First-principles data

bare β-Si3N4 (0001) surface, surface Si atom (bonded to 3 N, and to N of the adsorbate; 0.2 Å below the adsorbate-free surface's top heavy atom; one of 2 alike) beside reacted SiH(NMe2)3 (split into C6H18N3Si (on N and Si) and H (on N)), coverage 0.67 per nm²
functional: PBEsol ΔSCF on r2SCAN+rVV10 geometries
remark: its lab check passed, but had no case like this; the surface is metastable, as it has a lower form; other products may be lower
core-level Si 2p3/2 binding energy (from the vacuum level of the adsorbate-free surface, calibrated to one measured line): 107.42 eV
core-level Si 2p3/2 binding-energy shift (relative to the substrate's own line): 0.70 eV

bare Si0.5Ge0.5(100), with buckled dimers (p(2×2)), surface Si atom (bonded to 3 Ge, and to O of the adsorbate; 0.5 Å below the adsorbate-free surface's top heavy atom) beside intact adsorbed MoO2Cl2, coverage 0.82 per nm²
functional: PBEsol ΔSCF on r2SCAN+rVV10 geometries
remark: its lab check passed, but had no case like this; one random arrangement of the alloy; at best metastable, as a reacted form is lower
core-level Si 2p3/2 binding energy (from the vacuum level of the adsorbate-free surface, calibrated to one measured line): 104.97 eV
core-level Si 2p3/2 binding-energy shift (relative to the substrate's own line): 0.68 eV

clean Cu2O(111) surface, Si atom (in C3H9Si; bonded to 3 C, and to O of the surface) of reacted SiMe3Cl (split into C3H9Si (on Cu and O) and Cl (on Cu)), coverage 0.81 per nm²
functional: r2SCAN ΔSCF on r2SCAN+rVV10 geometries
remark: its lab check passed, but had no case like this; another termination may be more stable; the surface is metastable, as it has a lower form; includes a rearrangement of the slab; other products may be lower
core-level Si 2p3/2 binding energy (from the vacuum level of the adsorbate-free surface, calibrated to one measured line): 106.29 eV

hydroxylated hexagonal La2O3(0001), with 10.0 OH per nm², Si atom (in Cl2HSi; bonded to H and 2 Cl, and to O of the surface) of reacted SiHCl3 (split into Cl2HSi (on O) and Cl (on La)), coverage 0.83 per nm²
functional: r2SCAN ΔSCF on r2SCAN+rVV10 geometries
remark: its lab check passed, but had no case like this; one of several forms of this termination; the surface is metastable, as it has a lower form; other products may be lower; a little less sure, as it converged slowly
core-level Si 2p3/2 binding energy (from the vacuum level of the adsorbate-free surface, calibrated to one measured line): 106.40 eV

hydroxylated α-Al2O3(0001), with 15.3 bridging OH per nm², Si atom (in Cl4Si2; bonded to Cl and Si, and to 2 O of the surface) of the adsorbed product of the step O-H* + O-Si(SiCl3)Cl2* → (O)2Si(SiCl3)Cl* + HCl (earlier: Si2Cl6 binds at O-H and loses Cl as HCl; SiCl3 = trichlorosilyl), coverage 0.73 per nm²
functional: HSE06 ΔSCF on r2SCAN+rVV10 geometries
remark: its lab check passed, but had no case like this; the product may have lower forms
core-level Si 2p3/2 binding energy (from the vacuum level of the adsorbate-free surface, calibrated to one measured line): 106.22 eV

(NH2 + H)/AlN(10-10) (one Al-NH2 bond per top Al, one N-H bond per top N), Si atom (in Cl3Si; bonded to 3 Cl, and to 2 N of the surface) of the adsorbed product of the step N-H* + SiCl4 → N-SiCl3* + HCl, coverage 1.08 per nm²
functional: r2SCAN ΔSCF on r2SCAN+rVV10 geometries
remark: its lab check passed, but had no case like this; the product may have lower forms
core-level Si 2p3/2 binding energy (from the vacuum level of the adsorbate-free surface, calibrated to one measured line): 106.38 eV

dried a-SiO2 slab with a free OH coverage of 1.4 nm⁻² and strained Si exposed at the surface, surface Si atom (bonded to 4 O, and to N of the adsorbate; 1.5 Å below the adsorbate-free surface's top heavy atom) beside intact adsorbed SiH2(NEt2)2, coverage 0.69 per nm²
functional: HSE06 ΔSCF on r2SCAN+rVV10 geometries
remark: its lab check passed, but had no case like this; one small patch, and a learned potential made the glass; the surface is metastable, as it has a lower form; at best metastable, as a reacted form is lower
core-level Si 2p3/2 binding energy (from the vacuum level of the adsorbate-free surface, calibrated to one measured line): 109.10 eV
core-level Si 2p3/2 binding-energy shift (relative to the substrate's own line): 0.25 eV

hydroxylated MgO(111) surface with 13.1 bridging OH groups per nm², Si atom (bonded to 2 H and 2 Cl, and to O of the surface) of intact adsorbed SiH2Cl2, coverage 1.09 per nm²
functional: HSE06 ΔSCF on r2SCAN+rVV10 geometries
remark: its lab check passed, but had no case like this; at best metastable, as a reacted form is lower; a bond of the surface opens
core-level Si 2p3/2 binding energy (from the vacuum level of the adsorbate-free surface, calibrated to one measured line): 104.94 eV

clean C54 TiSi2(001) surface, surface Si atom (bonded to 4 Ti and 2 Si, and to Sn of the adsorbate; level with the adsorbate-free surface's top heavy atom) beside intact adsorbed Sn(NMe2)4, coverage 0.64 per nm²
functional: r2SCAN ΔSCF on r2SCAN+rVV10 geometries
remark: its lab check passed, but had no case like this; the thin slab distorts; the surface is metastable, as it has a lower form; partly dissociated, with a bond stretched by over 18%; at best metastable, as a reacted form is lower
core-level Si 2p3/2 binding energy (from the Fermi level, calibrated to one measured line): 99.11 eV
core-level Si 2p3/2 binding-energy shift (relative to the substrate's own line): 0.14 eV
initial-state part of the Si 2p3/2 shift (relative to the substrate's own line): 0.33 eV
final-state (screening) part of the Si 2p3/2 shift (relative to the substrate's own line): -0.19 eV

bare W(110), Si atom (in ClSi; bonded to Cl, and to 4 W of the surface) of reacted SiCl2 (split into ClSi (on W) and Cl (on W)), coverage 0.88 per nm²
functional: PBEsol ΔSCF on r2SCAN+rVV10 geometries
remark: its lab check passed, but had no case like this; other products may be lower
core-level Si 2p3/2 binding energy (from the Fermi level, calibrated to one measured line): 99.47 eV

F–Si(100)(2×1) with one Si–F bond per dimer atom, surface Si atom (bonded to H and 3 Si; 1.5 Å below the adsorbate-free surface's top heavy atom) beside reacted trisilylamine (split into FH8NSi3 (with F from the slab, with no bond to the surface) and H (on Si)), coverage 0.85 per nm²
functional: r2SCAN ΔSCF on r2SCAN+rVV10 geometries
remark: its lab check passed, but had no case like this; other products may be lower
core-level Si 2p3/2 binding energy (from the vacuum level of the adsorbate-free surface, calibrated to one measured line): 105.62 eV
core-level Si 2p3/2 binding-energy shift (relative to the substrate's own line): 0.07 eV
initial-state part of the Si 2p3/2 shift (relative to the substrate's own line): -0.18 eV
final-state (screening) part of the Si 2p3/2 shift (relative to the substrate's own line): 0.25 eV

adsorbate-free Ir (111) facet, Si atom (bonded to 2 C and 2 Cl) of intact adsorbed SiMe2Cl2, coverage 0.98 per nm²
functional: RPBE ΔSCF on r2SCAN+rVV10 geometries
remark: its lab check passed, but had no case like this; at best metastable, as a reacted form is lower
core-level Si 2p3/2 binding energy (from the Fermi level, calibrated to one measured line): 101.62 eV

bare Pd(111), Si atom (in C6H14NSi; bonded to N, and to 3 Pd of the surface) of reacted SiH3(NiPr2) (split into C6H14NSi (on Pd) and 3 × H (on Pd)), coverage 0.95 per nm²
functional: RPBE ΔSCF on r2SCAN+rVV10 geometries
remark: its lab check passed, but had no case like this; other products may be lower
core-level Si 2p3/2 binding energy (from the Fermi level, calibrated to one measured line): 99.71 eV

hydroxylated wurtzite ZnO(10-10) slab with surface densities of 3.0 terminal OH, 3.0 bridging OH and 3.0 H2O per nm², Si atom (in Cl5Si2; bonded to 3 Cl and Si) of the adsorbed product of the step O-H* + Si2Cl6 → O-Si(SiCl3)Cl2* + HCl (SiCl3 = trichlorosilyl), coverage 0.75 per nm²
functional: HSE06 ΔSCF on r2SCAN+rVV10 geometries
remark: its lab check passed, but had no case like this; the product may have lower forms
core-level Si 2p3/2 binding energy (from the vacuum level of the adsorbate-free surface, calibrated to one measured line): 107.89 eV

pristine (110) facet of rutile-type TiO2, Si atom (in Cl3Si; bonded to 3 Cl, and to O of the surface) of the adsorbed product of the step Si2Cl6 → SiCl3* + SiCl3* (SiCl3 = trichlorosilyl), coverage 0.87 per nm²
functional: HSE06 ΔSCF on r2SCAN+rVV10 geometries
remark: its lab check passed, but had no case like this; the product may have lower forms
core-level Si 2p3/2 binding energy (from the vacuum level of the adsorbate-free surface, calibrated to one measured line): 108.95 eV

clean monoclinic HfO2(001) slab, Si atom (in H5Si2; bonded to 2 H and Si, and to O of the surface) of reacted Si2H6 (split into H5Si2 (on Hf and O) and H (on Hf)), coverage 0.95 per nm²
functional: HSE06 ΔSCF on r2SCAN+rVV10 geometries
remark: its lab check passed, but had no case like this; the surface is metastable, as it has a lower form; other products may be lower
core-level Si 2p3/2 binding energy (from the vacuum level of the adsorbate-free surface, calibrated to one measured line): 107.14 eV

(111) face of TiN with a full O adlayer, one-third H-capped, occupying the positions of the missing next N layer, Si atom (in Cl5Si2; bonded to 2 Cl and Si, and to O of the surface) of the adsorbed product of the step O-H* + Si2Cl6 → O-Si(SiCl3)Cl2* + HCl (SiCl3 = trichlorosilyl), coverage 1.08 per nm²
functional: r2SCAN ΔSCF on r2SCAN+rVV10 geometries
remark: its lab check passed, but had no case like this; an idealized termination; the product may have lower forms
core-level Si 2p3/2 binding energy (from the Fermi level, calibrated to one measured line): 103.02 eV

adsorbate-free Cu (111) facet, Si atom (bonded to O and 3 C) of intact adsorbed SiMe3(OH), coverage 1.14 per nm²
functional: r2SCAN ΔSCF on r2SCAN+rVV10 geometries
remark: its lab check passed, but had no case like this; the hole is probably overscreened in this small cell
core-level Si 2p3/2 binding energy (from the Fermi level, calibrated to one measured line): 101.35 eV

hydroxylated monoclinic ZrO2(-111), with 4.5 bridging OH per nm², Si atom (bonded to 2 Cl and Si, and to 2 O of the surface) of intact adsorbed Si2Cl6, coverage 0.75 per nm²
functional: r2SCAN ΔSCF on r2SCAN+rVV10 geometries
remark: its lab check passed, but had no case like this; partly dissociated, with a bond stretched by over 18%; a bond of the surface opens
core-level Si 2p3/2 binding energy (from the vacuum level of the adsorbate-free surface, calibrated to one measured line): 106.96 eV

adsorbate-free Rh (111) facet, Si atom (in Cl3Si; bonded to 3 Cl, and to 2 Rh of the surface) of the adsorbed product of the step SiCl4 → SiCl3* + Cl*, coverage 1.01 per nm²
functional: RPBE ΔSCF on r2SCAN+rVV10 geometries
remark: its lab check passed, but had no case like this; the product may have lower forms
core-level Si 2p3/2 binding energy (from the Fermi level, calibrated to one measured line): 101.38 eV

H_fcc/Ru(0001) at θ_H = 1, Si atom (bonded to 2 F and H, and to 3 Ru of the surface) of intact adsorbed SiF2, coverage 0.99 per nm²
functional: r2SCAN ΔSCF on r2SCAN+rVV10 geometries
remark: its lab check passed, but had no case like this; a bond of the surface opens
core-level Si 2p3/2 binding energy (from the Fermi level, calibrated to one measured line): 101.19 eV

adsorbate-free (111) surface of CoSi2 with Si/Co/Si as its top three atomic layers, surface Si atom (bonded to 3 Co and 3 Si, and to C of the adsorbate; 0.1 Å below the adsorbate-free surface's top heavy atom) beside intact adsorbed NiCp2, coverage 0.91 per nm²
functional: PBEsol ΔSCF on r2SCAN+rVV10 geometries
remark: its lab check passed, but had no case like this; partly dissociated, with a bond stretched by over 18%
core-level Si 2p3/2 binding energy (from the Fermi level, calibrated to one measured line): 99.46 eV
core-level Si 2p3/2 binding-energy shift (relative to the substrate's own line): -0.12 eV

bare, unpassivated NiSi(010) (space group No. 62, Pnma setting, b shortest), surface Si atom (bonded to 4 Ni and Si, and to O of the adsorbate; 0.1 Å above the adsorbate-free surface's top heavy atom; one of 3 alike) beside intact adsorbed Ti(OMe)4, coverage 0.89 per nm²
functional: PBEsol ΔSCF on r2SCAN+rVV10 geometries
remark: its lab check passed, but had no case like this; the thin slab distorts; the surface is metastable, as it has a lower form; partly dissociated, with a bond stretched by over 18%
core-level Si 2p3/2 binding energy (from the Fermi level, calibrated to one measured line): 100.16 eV
core-level Si 2p3/2 binding-energy shift (relative to the substrate's own line): 0.39 eV

clean 4H-SiC(11-20) surface, surface Si atom (bonded to 3 C, and to O of the adsorbate; 0.1 Å above the adsorbate-free surface's top heavy atom) beside reacted H2O (split into OH (on Si) and H (on C)), coverage 0.93 per nm²
functional: HSE06 ΔSCF on r2SCAN+rVV10 geometries
remark: other products may be lower
core-level Si 2p3/2 binding energy (from the vacuum level of the adsorbate-free surface, calibrated to one measured line): 105.35 eV
core-level Si 2p3/2 binding-energy shift (relative to the substrate's own line): -0.21 eV

amorphous Ta2O5 surface with OH at an areal density of 4.7 nm⁻², Si atom (in C3H9Si; bonded to 3 C, and to O of the surface) of reacted SiMe3Cl (split into C3H9Si (on O) and Cl (with no bond to the surface)), coverage 0.79 per nm²
functional: PBEsol ΔSCF on r2SCAN+rVV10 geometries
remark: its lab check passed, but had no case like this; one small patch, and a learned potential made the glass; the surface is metastable, as it has a lower form; other products may be lower
core-level Si 2p3/2 binding energy (from the vacuum level of the adsorbate-free surface, calibrated to one measured line): 104.93 eV